[r²SCAN+rVV10] bare W(110), inhibitor layer of benzenethiol (bound by PhSH → C6H5S* + ½ H2), 1.48 nm² cell, 0.7 molecules per nm²: mean d(S-W) of the bonds to the surface = 2.51 Å, mean d(C-W) of the bonds to the surface = 2.45 Å, mean net Bader charge of the largest adsorbed fragment per molecule = -1.66 e, inhibitor-induced change in the dipole moment of the cell, relative to the uninhibited surface, positive if its positive end points away from the surface = 0.51 e Å